Simulation summary

AuBaO₂ (space group P6₃/mmc, No. 194); r2SCAN meta-GGA; unscreened plasma energy of free electrons: 1.96 eV; least unscreened plasma energy over polarisations: 1.13 eV; lowest plasmon: 1.15 eV; interband onset: 1.60 eV; width of clear window above plasmon: 0.45 eV; sunlight absorbed by an opaque piece: 78 %